First-principles data

crystal, system, functional, remark, "defect segregation energy, E_seg, from the TiSi2 bulk to the boundary (negative for attraction) [eV]"
diffusion of the pair of substitutional Ni and a vacancy on Ti sites along the (131) twin boundary in C54 TiSi2, with a the shortest axis and c the longest, DFT-r2SCAN, not checked against measurements, -1.53